1. InPSe2S2 (space group P1), wavelength: 2090: at 2090 nm, r2SCAN carried to HSE06's gap by Miller's rule largest effective nonlinear optical coefficient d$_{eff}$ under phase matching at 2090 nm 25.13 pm/V, d_eff²/n³ for phase-matched SHG at 2090 nm 50.32 pm²/V², d$_{powder}$(2090 nm) 32.57 pm/V, maximum SHG coefficient d for parallel pump and harmonic polarizations at 2090 nm 63.99 pm/V